Compound; Space group; Functional; Theoretical highest occupied to lowest unoccupied eigenvalue gap [eV]
BiSbSeTe2; #1; DFT (PBE); 0.198